DFT results

| formula | system | functional | remark | result |
|---|---|---|---|---|
| Ti(OMe)4 adsorbed on α-quartz SiO2(0001) with 9.7 geminal silanols per nm² | coverage 0.70 × 10¹⁴ cm⁻², molecular state | ωB97M-V//r2SCAN+rVV10 | the same calculation in r2SCAN+rVV10 missed its lab check; counts from the monomer, though the vapour can be largely dimers | electronic adsorption energy ΔE$_{ads}$, exothermic negative -0.99 eV |
| intermediate of the gas-phase oxidative addition MoCp(CO)(NO) + H2 → MoH2Cp(CO)(NO) | in the singlet state, with the new bonds and those yet to be cleaved | PW6B95-D3(BJ)//ωB97X-D3(BJ) (ωB97X-V for some structures) | not checked against measurements | 298 K enthalpy referenced to the isolated reactants -107.0 kJ mol⁻¹ |